compound; symmetry; case; method; result
rhombohedral rubidium iron oxide RbFeO3; R-3m; -; DFT-PBEsol; "stiffness matrix element C33 48.14 GPa; stiffness matrix element C44 25.48 GPa; maximum phonon frequency at Γ (simulation cell) 690.3 cm^-1; polycrystalline Poisson's ratio ν (Hill average) 0.262; polycrystalline longitudinal sound velocity 4.934 km s⁻¹; transverse sound velocity vt of the polycrystalline aggregate 2.801 km s⁻¹"
orthorhombic intermetallic Pt2CuLi; Pmmm; cell parameters taken from Pt2CuZn; DFT-PBEsol; "density of states within about 0.2 eV of the Fermi energy 0.822 states/eV per atom; average Fermi velocity 3.605 10⁵ m/s; direction-averaged Drude plasma frequency 6.013 eV; direction-averaged resistivity scaling figure of merit (ρ0λ) 8.230 10⁻¹⁶ Ω m²"